First-principles data

Within B2GP-PLYP-D3(BJ)//ωB97X-D3(BJ), the gas-phase dissociation MoCl5(NHMe) → MoCl4(NHMe) + Cl (remark: not checked against measurements) is found to have a bond dissociation energy at 0 K of 1.66 eV.
the gas-phase dissociation EtNH2 → NH2CH2CH2 + H (parent molecule: ethylamine) was studied in CCSD(T)//ωB97X-D3(BJ) (remark: not checked against measurements), where its bond dissociation energy at 0 K equals 4.30 eV.
Within CCSD(T)//ωB97X-D3(BJ), the reaction Cu(PF₃)(g) → Cu(g) + PF₃(g) (remark: not checked against measurements) is found to have a bond dissociation energy at 0 K of 0.36 eV.
Within r2SCAN-D4//ωB97X-D3(BJ), the gas-phase dissociation SnMe3(NC4H8) → SnMe3 + NC4H8 (ligand: pyrrolidino) (remark: not checked against measurements) is found to have a bond dissociation energy at 0 K of 2.38 eV.
PtO(OH)₂ → Pt(OH)₂ + O (gas phase) was studied in B2GP-PLYP-D3(BJ)//ωB97X-D3(BJ) (remark: not checked against measurements; a ground state's spin is unsure), where its bond dissociation energy at 0 K equals 3.46 eV.
Within B2GP-PLYP-D3(BJ)//ωB97X-D3(BJ), the gas-phase dissociation TaCl3I → TaCl3 + I (remark: not checked against measurements; includes a large, rough spin-orbit shift; a ground state's spin is unsure) is found to have a bond dissociation energy at 0 K of 3.09 eV.
the gas-phase dissociation Si(NMe2)(OMe)2 → Si(NMe2)(OMe) + OCH3 was studied in ωB97M-V//ωB97X-D3(BJ) (remark: not checked against measurements), where its bond dissociation energy at 0 K equals 2.57 eV.
the dissociation of gaseous Mo(CO)(N₂) into Mo(CO) and N₂ was studied in ωB97M-V//ωB97X-D3(BJ) (remark: not checked against measurements; a ground state's spin is unsure), where its bond dissociation energy at 0 K equals 0.67 eV.
GaH(OH) → Ga(OH) + H (gas phase) was studied in PBE0-D3(BJ)//ωB97X-D3(BJ) (remark: not checked against measurements), where its bond dissociation energy at 0 K equals 1.05 eV.
Within r2SCAN-D4//ωB97X-D3(BJ), the dissociation of gaseous P(CF₃)₂ into P(CF₃) and CF₃ (remark: not checked against measurements) is found to have a bond dissociation energy at 0 K of 2.64 eV.
the gas-phase dissociation InMe(O2CH) → In(O2CH) + CH3 was studied in CCSD(T)//ωB97X-D3(BJ) (remark: not checked against measurements), where its bond dissociation energy at 0 K equals 0.67 eV.
Within ωB97M-V//ωB97X-D3(BJ), CH₂FI → CH₂F + I (gas phase) (remark: not checked against measurements) is found to have a bond dissociation energy at 0 K of 2.20 eV.
the gas-phase dissociation HfCpBr2 → HfCpBr + Br was studied in PBE0-D3(BJ)//ωB97X-D3(BJ) (remark: not checked against measurements; a ground state's spin is unsure), where its bond dissociation energy at 0 K equals 4.61 eV.
Within B2GP-PLYP-D3(BJ)//ωB97X-D3(BJ), the gas-phase dissociation Mo(PMe3)2 → Mo(PMe3) + PMe3 (remark: not checked against measurements; a ground state's spin is unsure) is found to have a bond dissociation energy at 0 K of 1.23 eV.
the gas-phase dissociation ZnMe(NMe2) → ZnMe + NMe2 was studied in CCSD(T)//ωB97X-D3(BJ) (remark: not checked against measurements), where its bond dissociation energy at 0 K equals 3.19 eV.
Within PBE0-D3(BJ)//ωB97X-D3(BJ), GaCl₂(OH) → GaCl(OH) + Cl (gas phase) (remark: not checked against measurements) is found to have a bond dissociation energy at 0 K of 4.13 eV.